Simulation summary

Formula, Case, Theory, Remark, Defect bond length d_H-In from a single-k-point calculation in the 64-site supercell [Å], Mean S–In distance over 3 neighbors of the defect S atom in a 64-site cell with one k-point [Å]
ZB InP, "S_P–H_i pair, 0 charge state, C_3v configuration", RPBE at r²SCAN's lattice, the structure may be metastable in r2SCAN, 1.906, 2.593